Calculated properties

| compound | symmetry | case | functional | result | measured |
|---|---|---|---|---|---|
| LiI2 | P42/mnm | - | r2SCAN+rVV10 | density 4.42 g/cm³; energy above competing phases 139 meV/atom; cohesive energy 2.28 eV/atom; states at Fermi level 0.16 per eV per atom | - |
| La₂BePdO₆ | R3̄ | - | r²SCAN | volume 11 Å³ per atom | - |
| Pd₅CdTe₂ | I4/mmm | ISPIN = 1 | r²SCAN | density 9.08 g/cm³; cohesive energy 3.62 eV/atom; states at Fermi level 0.63 per eV per atom | - |
| Li₂Ca(O₂)₂ | Pnnm | - | r²SCAN | density 2.51 g/cm³; energy above competing phases 131 meV/atom; cohesive energy 4.04 eV/atom | - |
| BaPtCd₂ | Cmcm | - | r²SCAN | net magnetic moment 0.0 μB per atom | - |
| LiMg₂Pd | Fm3̄m | - | r²SCAN | density 4.01 g/cm³; energy above competing phases -26 meV/atom; cohesive energy 2.73 eV/atom; states at Fermi level 0.37 per eV per atom | - |
| HI | P42/n | - | r2SCAN+rVV10 | density 3.76 g/cm³; cohesive energy 1.88 eV/atom | HI (phase not stated): density = 3.58 g/cm³ (corrected to 0 K) |
| Sr₂PbO₃ | Cm | - | r²SCAN | calculated least direct gap 2.90 eV | - |
| OsIr₇Al₈ | Pm3̄m | - | r²SCAN | formation energy -1.0 eV per atom | - |
| Ho2AlSi2 | Immm | - | r²SCAN | formation energy -0.8 eV per atom | - |
| LiBr3·H2O | Cm | - | r2SCAN+rVV10 | volume 22 Å³ per atom | - |
| BaCaTi2O6 | Pmc21 | - | G₀W₀@r2SCAN (with r2SCAN's spin-orbit coupling added) | calculated least direct gap by G0W0 with spin-orbit coupling 4.10 eV; calculated excess of the least direct gap over the band gap by G0W0 with spin-orbit coupling 0.00 eV | - |